Calculated properties

triclinic MnFe(BO<sub>3</sub>)<sub>2</sub> (P-1, No. 2) | r²SCAN+U shifted to the HSE06 gap | long-wavelength limit of the optical refractive index n<sub>∞</sub> 2.07 | high-frequency dielectric constant 4.27 | real part of the complex refractive index at 589 nm 2.18 | birefringence in the long-wavelength limit 0.207 | birefringence Δn at 589 nm 0.245 | lowest photon energy with direct absorption coefficient α<sub>dir</sub> ≥ 1 μm⁻¹ 2.61 eV
monoclinic Ba<sub>7</sub>MnFe<sub>6</sub>F<sub>34</sub> (C2/m, No. 12) | r²SCAN+U shifted to the HSE06 gap | long-wavelength limit of the optical refractive index n<sub>∞</sub> 1.55 | high-frequency dielectric constant 2.41 | real part of the complex refractive index at 589 nm 1.57 | birefringence in the long-wavelength limit 0.009 | birefringence Δn at 589 nm 0.015 | Abbe value 32
monoclinic TbDyI<sub>6</sub> (C2, No. 5) | r²SCAN+rVV10 shifted to the HSE06 gap | long-wavelength limit of the optical refractive index n<sub>∞</sub> 2.09 | high-frequency dielectric constant 4.37 | real part of the complex refractive index at 589 nm 2.18 | birefringence in the long-wavelength limit 0.034 | birefringence Δn at 589 nm 0.046 | Abbe value 15
orthorhombic NaLiPbBr<sub>4</sub> (Imma, No. 74) | r²SCAN+rVV10 shifted to the HSE06 gap | long-wavelength limit of the optical refractive index n<sub>∞</sub> 1.94 | high-frequency dielectric constant 3.75 | real part of the complex refractive index at 589 nm 2.00 | birefringence in the long-wavelength limit 0.019 | birefringence Δn at 589 nm 0.023 | Abbe value 19